m-HfO2, Al_{Hf}-F_{O} pair, charge 0, on the O site with 3 Hf at 2.04 to 2.14 Å, atom: Hf with 6 O at 2.03 to 2.22 Å and 1 F at 2.16 Å, 2.2 Å from the defect | r2SCAN ΔSCF (remark: such values missed their lab check, which had only other elements; the frozen core may make Hf's shifts 10 to 20% too large) | ΔBE(Hf 4f) vs. defect-free bulk: 0.32 eV | Hf 4f initial-state CLS vs. defect-free bulk: 0.29 eV | final-state term of the Hf 4f CLS (referenced to the defect-free bulk): 0.03 eV
orthorhombic-phase (100) HfO2 on top of a-SiO2, Hf atom (bonded to 6 O at 2.04 to 2.28 Å; 0.9 Å into the orthorhombic HfO2 from the interface) in a stack | r2SCAN ΔSCF on HSE06 geometries (remark: atoms' shifts narrowly missed their lab check; one small model of the interface; the frozen core made Hf's shifts 21% too large in test molecules) | Hf 4f core-level shift relative to the mean binding energy inside orthorhombic HfO2: 0.49 eV